Computed values

r2SCAN+rVV10 gives the etch step (*O)3ZrF + HCl(g) → (*O)2ZrClF···*OH (HCl adding across the Zr-O back bond; Zr in place of the reacting Si atom) on α-cristobalite SiO$_{2}$ cut along the (101) plane and hydroxylated to 4.9 Q³ Si–OH groups per nm² (in-plane cell area of 1.63 nm²) (remark: charges from the smooth valence density) an atoms-in-molecules charge on the reacting zirconium atom in the transition structure of 2.67 e, an atoms-in-molecules charge on the reacting oxygen atom in the transition structure of -1.46 e, an atoms-in-molecules charge on the reacting chlorine atom in the transition structure of -0.49 e and an atoms-in-molecules charge on the reacting hydrogen atom in the transition structure of 0.46 e. r2SCAN+rVV10 predicts that a t-Hf$_{0.5}$Zr$_{0.5}$O$_{2}$ (100) slab in vacuum (P42/nmc, 12 cation layers) (hkl relative to a 3.6 Å × 3.6 Å × 5.2 Å cell, alternating Hf and Zr cation planes, unpassivated) (remark: not checked against measurements; it may have no barrier to the lower form; only metastable; the k-mesh can miss a band edge) has an electron affinity (E$_{vac}$ − bulk E$_{C}$), higher-E$_{vac}$ face of 2.24 eV and an electron affinity from the bulk CBM at the surface with the lower vacuum level of 1.40 eV. r2SCAN+rVV10 predicts that N-substituted o-ZrO$_{2}$ (Pca2₁, polar) with N on 3.12% of anion sites and compensating vacancies on 1.56% of O sites (0% biaxially strained (001) film, modeled with a cell of Zr$_{32}$O$_{61}$N$_{2}$) (remark: not checked against measurements) has an a of 5.266 Å, a lattice parameter b of 5.064 Å and a c-axis lattice parameter of 5.102 Å. r2SCAN + harmonic transition-state theory predicts that an O vacancy near the interface of amorphous HfO2 on amorphous In3GaZn2O8 (0.8 Å into the amorphous HfO2 from interface 1, total charge +2, reaction: H in the O vacancy + H on a nearby anion → the vacancy + H2) (remark: one path at one site in one model; only H's modes are counted, with one too many at the saddle; no tunnelling; not checked against measurements) has a reverse-rate isotope ratio, H over D, at T = 125 °C of 1.0 and a reverse-rate isotope ratio, H over D, at T = 400 °C of 1.0. r2SCAN+rVV10 gives the band of the N-H stretch of weakly hydrogen-bonded NH bonded to two Si (2 modes per cell) at the reacting site before the step N-H* + MoF6 → N-MoF5* + HF on β-Si$_{3}$N$_{4}$(0001) with 6.0 NH$_{2}$/nm² and 6.0 NH/nm² (simulation cell of 1.5 nm²) (remark: not checked against measurements) an out-of-plane IR intensity per cell of 22 km/mol. RPBE//rev-vdW-DF2 gives *SiH$_{2}$CH$_{3}$ → *SiHCH$_{3}$ + *H on Mo$_{5}$Si$_{3}$(110) (Si-terminated) (remark: the barrier may be too low, as DFT didn't follow the whole path) an activation energy from the adsorbed reactant of 0.53 eV. LAK on r2SCAN geometries predicts that an In atom (bonded to 5 O; 3.54 Å from the defect) at interstitial H (charge -1; as H on metal; nearest metals Ga at 1.6 Å, In at 2.7 Å, Ga at 2.7 Å, Ga at 2.9 Å and Zn at 2.9 Å) in amorphous InGaZnO4 of low density (5.24 g/cm³) (remark: such values missed their lab check, which had only other elements; a learned potential made the glass; usually not the lowest form at this charge; the sign means little, as η is near 1) has a C_Q(¹¹⁵In) of -86 MHz. B2GP-PLYP-D3(BJ)//ωB97X-D3(BJ) predicts that the gas-phase dissociative electron attachment e⁻ + PMe → P⁻ + CH3 (remark: not checked against measurements) has a minimum energy thermochemically required for the reaction at 0 K of 1.99 eV. LDA on r2SCAN+rVV10 geometries gives WZ GaN(0001) between B-terminated TiB$_{2}$(0001) plates with no voltage across them (thickness = 8 cation planes, misfit strain applied to the AlB$_{2}$-type TiB$_{2}$ electrodes, abrupt interfaces and a single domain assumed) (remark: the same calculation in r2SCAN+rVV10 missed its lab check; the electrode is strained by up to 5.2%; carriers spilled into the film in r2SCAN+rVV10, so barriers and fields reflect a pinned band edge, not the interface; includes any change in the interface's bonding) a ΔΦ$_{B}$ for electrons (P away from electrode − P toward electrode) of -1.32 eV. harmonic transition-state theory on RPBE//rev-vdW-DF2 predicts that CHC(O)O* → CC(O)O* + H* on Ru(10$\bar{1}$5) has a log10 of the forward rate constant in s⁻¹ at 200 °C of 12.9, a log10 of the forward rate constant in s⁻¹ at 300 °C of 13.0, a log10 of the forward rate constant in s⁻¹ at 400 °C of 13.1 and a log10 of the backward rate constant in site⁻¹ s⁻¹ at 300 °C and unit coverages of 4.9. r2SCAN with semicore states gives an O atom (bonded to 3 In and 1 Ga at 1.98 to 2.54 Å) in a-In-Ga-O (cation ratio In:Ga = 3:1) (no defects, quench #1) (remark: such values missed their lab check; a learned potential made the glass) a ¹⁷O C_Q of 2.31 MHz. scalar-relativistic r2SCAN gives an isolated pair of neutral Ni and Tl atoms (lowest electronic state found, head-on collision, by centre-of-mass energy) (remark: not checked against measurements; lacks spin-orbit coupling, which matters here) an apsis of the collision at 1 eV of 1.920 Å, an apsis of the collision at 3 eV of 1.808 Å, an apsis of the collision at 10 eV of 1.619 Å, an apsis of the collision at 30 eV of 1.402 Å and an apsis of the collision at 100 eV of 1.138 Å. DFT-LDA predicts that P21/c Hf$_{0.5}$Zr$_{0.5}$O$_{2}$ (film constrained in plane to the (001) net of the polar phase, biaxially strained by -1%, own lowest-energy orientation, alloy modeled by one Hf$_{16}$Zr$_{16}$O$_{64}$ SQS) (remark: not checked against measurements) has a minimum pseudocubic lattice parameter of 4.947 Å, an intermediate pseudocubic lattice constant of 5.146 Å and a largest pseudocubic lattice parameter of 5.263 Å. DD-r2SCAN gives As$_\text{i}$ migration in Ge (path: the lowest for long-range travel, charge 0) a migration barrier E$_{m}$ of 0.08 eV. HSE06 at r2SCAN's lattice predicts that Be on Ga's site next to interstitial H in β-Ga2O3 [C2/m] (charge +1, at a 4-fold site of Ga, C1 symmetry) has a length of the defect's H-O bond of 0.967 Å, a H···A distance (A = nearest acceptor faced by the defect H, here O) of 2.158 Å and a smallest bond length r(Be–O) at the defect centre of 1.582 Å. DFT (r2SCAN) predicts that the Si$_\text{i}$ defect in zinc-blende SiGe [F$\bar{4}$3m] (an ordered alloy, charge 0, C1 symmetry, local vibrational mode: the 2nd highest of 4) has a harmonic wavenumber ν̃ of 458 cm-1, a vibrational wavenumber in the harmonic approximation using a cell with 64 sites and a single k point of 445 cm-1 and a harmonic vibrational frequency with silicon-30 substituted for the defect's silicon-28 atom of 451 cm-1. ωB97M-V//ωB97X-D3(BJ) gives the gas-phase reaction HfCp2Cl2 + Si(OH)3(Si(OH)3) → Hf(Si(OH)3)Cp2Cl + SiCl(OH)3 (second reactant: a molecular model of an oxygen vacancy, which is an Si-Si bond; surface modeled: silica) (remark: not checked against measurements) a ΔH$_{r}$(T = 298 K) of 36.9 kJ mol⁻¹, a ΔG$_{r}$ at 1 bar and 100 °C of 36.5 kJ mol⁻¹, a ΔG$_{r}$ at 1 bar and 200 °C of 36.7 kJ mol⁻¹, a ΔG$_{r}$ at 1 bar and 300 °C of 36.9 kJ mol⁻¹ and a ΔG$_{r}$ at 1 bar and 400 °C of 37.1 kJ mol⁻¹. HSE06 (relaxed in HSE06) gives one added water molecule (whole or as two hydroxyls) in amorphous Ga-Zn oxide (Ga:Zn = 2:1) (at a site beside a void where it rests at charge 0 as two hydroxyls, with O bonded to Ga at 1.87 Å, Zn at 2.06 Å, and O bonded to Ga at 1.88 Å, Zn at 2.05 Å) (remark: a learned potential made the glass; not checked against measurements, and a related check on crystals missed; one site in one model) a ΔE(molecule → 2 OH) of -0.15 eV. r2SCAN ΔSCF on r2SCAN+rVV10 geometries predicts that an F atom (bonded to Mo; F-Mo 1.82 Å; one of 4 alike) of intact adsorbed MoF6 on a-Al$_{2}$O$_{3}$ (7.2 F/nm²) (adsorbate coverage of 0.90 per nm²) (remark: not checked against measurements; one small patch, and a learned potential made the glass; the surface is metastable, as it has a lower form; at best metastable, as a reacted form is lower) has an initial-state contribution to the F 1s core-level shift relative to F bonded to Mo in gas-phase MoF$_{6}$ of 1.33 eV. optB88-vdW//rev-vdW-DF2 gives the reaction SiH4* + F* → SiH3* + HF* on Si-terminated C54-TiSi2(111) (remark: the same calculation in rev-vdW-DF2 missed its lab check; a pose with a barely broken bond is lower; the barrier may be far too high, as the path may not begin at the reactant's lowest pose) a barrier height from the separately adsorbed reactants of 1.56 eV. scalar-relativistic CCSD(T) gives a neutral C atom interacting with a neutral Te atom in vacuum (lowest electronic state obtained, classical binary collision, repulsive part of the potential only, energy in the centre-of-mass frame) (remark: not checked against measurements) a transport cross section at 100 eV of 2.99 Å², a transport cross section at 300 eV of 1.68 Å², a transport cross section at 1000 eV of 0.792 Å² and a transport cross section at 3000 eV of 0.341 Å². r2SCAN-D4//ωB97X-D3(BJ) predicts that the homogeneous gas-phase protolytic reaction between WF$_{6}$ and HCl producing WClF$_{5}$ and HF (remark: the same calculation in ωB97M-V missed its lab check on transition metals' reaction enthalpies) has a ΔH$_{r}$(T = 298 K) of 40.6 kJ mol⁻¹. transition-state theory on optB88-vdW//r2SCAN+rVV10 predicts that trichloro(cyclopentadienyl)hafnium adsorbed on AlN(0001) surface terminated by NH$_{2}$ on three quarters of the top Al and by NH$_{3}$ on the remaining quarter (1.00 nm² surface unit cell, gas-phase pressure of 10 Pa) (remark: not checked against measurements; the polar slab has an unscreened field) has a log10 θ$_{eq}$ of the intact molecule at 250 °C, neglecting reactions of -7.2. rev-vdW-DF2//r2SCAN+rVV10 gives the reaction O-H* + MoO2Cl2 → O-MoO2Cl* + HCl at a full inhibitor layer of trimethoxy(propyl)silane (bound by Si(nPr)(OMe)3 + H* → SiC5H13O2* + CH4O; 2.3 per nm²) on hydroxylated monoclinic ZrO2(-111), with 4.5 bridging OH per nm² (1.33 nm² cell) (remark: not checked against measurements; other bonds change too) a reaction energy to the adsorbed products, relative to the separated reactants of 0.98 eV and a reaction energy to the fully separated products, referenced to the separated reactants of 0.16 eV.